NaCaInF6 in No. 143 was studied in MVS, where its average electron effective mass equals 0.59 mₑ. Within N12, Sn7Pb6Si in No. 160 is found to have a DOS within ~0.4 eV of EF of 0.228 states/eV per atom. Within DFT-PBEsol, HfZr2TiN4 in No. 47 is found to have a volume of 11.2 Å³ per atom. Within DFT-PBEsol, Mn5Fe2Ni7 in No. 123 (+3.6% biaxial strain parallel to (001), zero out-of-plane strain) is found to have a net magnetic moment μ of 2.04 μB/atom.